First-principles data

| Crystal | System | Theory | Effective coordination of S atoms | Mean bond length of sulfur atoms [Å] |
|---|---|---|---|---|
| zinc blende Zn₀.₆₇Mg₀.₃₃O with S on 2.08% of the anion sites | 0 GPa, Zn₃₂Mg₁₆O₄₇S quasirandom supercell, single configuration | r2SCAN+rVV10 | 4.0 | 2.249 |